a-In2O3, O atom (neighbours In at 2.15 Å (which has 6 O), In at 2.16 Å (5 O), In at 2.19 Å (5 O), In at 2.33 Å (4 O); 2.47 Å from the defect) at an O vacancy holding two H (charge 0; as two H on metals; the missing O was bonded to 4 In; nearest metals In at 2.0 Å, In at 2.2 Å, In at 2.3 Å, In at 2.4 Å and In at 3.3 Å) / r²SCAN (remark: not checked against measurements; a learned potential made the glass; with the core hole its sign may differ) / ΔE_B(O 1s, initial state) with respect to the pristine-film O average: 0.07 eV / initial-state chemical shift of the O 1s XPS binding energy from the same atom's defect-free value: -0.56 eV
amorphous oxide of Ga and Zn in the atomic ratio 1:1, O atom (bonded to 2 Ga and 2 Zn; 3.78 Å from the defect) at interstitial H (charge +1; as a hydroxyl; nearest metals Zn at 2.5 Å, Ga at 2.5 Å, Ga at 2.5 Å, Ga at 2.6 Å and Zn at 2.8 Å) / r²SCAN (remark: not checked against measurements; a learned potential made the glass; includes a lasting rearrangement of the glass; without the cell's charged background, about 0.2 eV higher per unit of positive charge; with the core hole its sign may differ) / ΔE_B(O 1s, initial state) with respect to the pristine-film O average: 0.91 eV / initial-state chemical shift of the O 1s XPS binding energy from the same atom's defect-free value: 0.19 eV
amorphous multicomponent oxide with In, Ga and Zn cations in a mole ratio of 4:2:3, O atom (bonded to 3 In; 3.41 Å from the defect) at an O vacancy (charge 0; the missing O was bonded to 2 In and 2 Zn; nearest metals Zn at 1.8 Å, In at 1.9 Å, Zn at 2.1 Å, In at 2.4 Å and Ga at 3.4 Å) / r²SCAN (remark: not checked against measurements; a learned potential made the glass; with the core hole its sign may differ) / ΔE_B(O 1s, initial state) with respect to the pristine-film O average: -0.08 eV / initial-state chemical shift of the O 1s XPS binding energy from the same atom's defect-free value: 0.09 eV
amorphous In-Zn oxide (In:Zn = 2:1), O atom (bonded to 4 In; 2.81 Å from the defect) at an O vacancy (charge 0; the missing O was bonded to 3 In; nearest metals In at 1.3 Å, In at 1.7 Å, In at 3.4 Å, Zn at 3.5 Å and In at 3.5 Å) / r²SCAN (remark: not checked against measurements; a learned potential made the glass; the structure isn't a minimum in HSE06; it may ionize in a larger cell; includes a lasting rearrangement of the glass; with the core hole its sign may differ) / ΔE_B(O 1s, initial state) with respect to the pristine-film O average: -0.28 eV / initial-state chemical shift of the O 1s XPS binding energy from the same atom's defect-free value: -0.22 eV
amorphous multicomponent oxide with In, Ga and Zn cations in a mole ratio of 3:2:1, O atom (bonded to 3 In and 1 Zn; 3.17 Å from the defect) at interstitial H (charge +1; as a hydroxyl; nearest metals Ga at 2.4 Å, Zn at 2.4 Å, Zn at 2.6 Å, In at 2.6 Å and In at 2.7 Å) / r²SCAN (remark: not checked against measurements; a learned potential made the glass; without the cell's charged background, about 0.2 eV higher per unit of positive charge; with the core hole its sign may differ) / ΔE_B(O 1s, initial state) with respect to the pristine-film O average: 0.01 eV / initial-state chemical shift of the O 1s XPS binding energy from the same atom's defect-free value: 0.08 eV
amorphous multicomponent oxide with In, Ga and Zn cations in a mole ratio of 5:1:3, O atom (bonded to 2 In, 1 Ga and 1 Zn; 3.68 Å from the defect) at an O vacancy with one H 2.5 Å away (charge -1; as H on metal; the missing O was bonded to 3 In and 1 Zn; the metals nearest to the vacant site are In at 1.6 Å, In at 1.8 Å, Zn at 2.7 Å, In at 2.7 Å and In at 3.3 Å) / r²SCAN (remark: not checked against measurements; a learned potential made the glass; metals trap two of the electrons, and in HSE06 such forms are almost never as stable as charge +1; without the cell's charged background, about 0.2 eV higher per unit of positive charge; with the core hole its sign may differ) / ΔE_B(O 1s, initial state) with respect to the pristine-film O average: 0.23 eV / initial-state chemical shift of the O 1s XPS binding energy from the same atom's defect-free value: -0.17 eV
amorphous multicomponent oxide with In, Ga and Zn cations in a mole ratio of 3:1:2, O atom (bonded to 3 In and 1 Zn; 3.29 Å from the defect) at interstitial H (charge +1; as a hydroxyl; nearest metals Zn at 2.5 Å, In at 2.5 Å, In at 2.8 Å, In at 2.9 Å and Ga at 2.9 Å) / r²SCAN (remark: not checked against measurements; a learned potential made the glass; without the cell's charged background, about 0.2 eV higher per unit of positive charge; with the core hole its sign may differ) / ΔE_B(O 1s, initial state) with respect to the pristine-film O average: 0.26 eV / initial-state chemical shift of the O 1s XPS binding energy from the same atom's defect-free value: 0.04 eV
amorphous multicomponent oxide with In, Ga and Zn cations in a mole ratio of 4:1:1, O atom (neighbours In at 2.03 Å (which has 5 O), In at 2.12 Å (5 O), In at 2.16 Å (5 O); 2.71 Å from the defect) at an O vacancy holding one H (charge +1; as H on metal; the missing O was bonded to 3 In; nearest metals In at 2.1 Å, In at 2.3 Å, In at 2.5 Å, In at 3.1 Å and In at 3.2 Å) / r²SCAN (remark: not checked against measurements; a learned potential made the glass; without the cell's charged background, about 0.2 eV higher per unit of positive charge; with the core hole its sign may differ) / ΔE_B(O 1s, initial state) with respect to the pristine-film O average: -0.41 eV / initial-state chemical shift of the O 1s XPS binding energy from the same atom's defect-free value: 0.41 eV
amorphous multicomponent oxide with In, Ga and Zn cations in a mole ratio of 2:3:1, O atom (bonded to 1 In and 2 Ga; 3.52 Å from the defect) at an O vacancy holding one H (charge -1; as H on metal; the missing O was bonded to 1 In and 2 Ga; nearest metals In at 1.8 Å, Ga at 1.8 Å, Ga at 2.4 Å, Zn at 2.8 Å and In at 2.9 Å) / r²SCAN (remark: not checked against measurements; a learned potential made the glass; metals trap two of the electrons, and in HSE06 such forms are almost never as stable as charge +1; without the cell's charged background, about 0.2 eV higher per unit of positive charge; with the core hole its sign may differ) / ΔE_B(O 1s, initial state) with respect to the pristine-film O average: 0.51 eV / initial-state chemical shift of the O 1s XPS binding energy from the same atom's defect-free value: -0.04 eV
amorphous In-Ga-Zn oxide (In:Ga:Zn = 2:1:2), O atom (bonded to 1 In, 1 Ga and 2 Zn; 2.93 Å from the defect) at an O vacancy holding one H (charge -1; as H on metal; the missing O was bonded to 1 Ga and 3 Zn; nearest metals Zn at 1.7 Å, Ga at 2.1 Å, Zn at 2.5 Å, Zn at 2.8 Å and In at 2.8 Å) / r²SCAN (remark: not checked against measurements; a learned potential made the glass; it may ionize in a larger cell; metals trap two of the electrons, and in HSE06 such forms are almost never as stable as charge +1; without the cell's charged background, about 0.2 eV higher per unit of positive charge; with the core hole its sign may differ) / ΔE_B(O 1s, initial state) with respect to the pristine-film O average: -0.20 eV / initial-state chemical shift of the O 1s XPS binding energy from the same atom's defect-free value: 0.29 eV
amorphous oxide of In and Ga in the atomic ratio 1:2, O atom (of a hydroxyl; neighbours Ga at 2.06 Å (which has 6 O), Ga at 2.08 Å (4 O), In at 2.23 Å (6 O); H at 1.034 Å; 1.03 Å from the defect) at interstitial H (charge -1; as a hydroxyl; nearest metals In at 2.5 Å, In at 2.5 Å, Ga at 2.5 Å, Ga at 2.6 Å and In at 2.6 Å) / r²SCAN (remark: not checked against measurements; a learned potential made the glass; metals trap two of the electrons, and in HSE06 such forms are almost never as stable as charge +1; without the cell's charged background, about 0.2 eV higher per unit of positive charge; with the core hole its sign may differ) / ΔE_B(O 1s, initial state) with respect to the pristine-film O average: 0.18 eV / initial-state chemical shift of the O 1s XPS binding energy from the same atom's defect-free value: 0.53 eV
amorphous oxide of In and Ga in the atomic ratio 1:1, O atom (bonded to 1 In and 2 Ga; 3.04 Å from the defect) at an O vacancy (charge 0; the missing O was bonded to 2 In and 2 Ga; nearest metals In at 2.0 Å, Ga at 2.0 Å, Ga at 2.4 Å, In at 2.9 Å and In at 3.4 Å) / r²SCAN (remark: not checked against measurements; a learned potential made the glass; with the core hole its sign may differ) / ΔE_B(O 1s, initial state) with respect to the pristine-film O average: 0.14 eV / initial-state chemical shift of the O 1s XPS binding energy from the same atom's defect-free value: 0.17 eV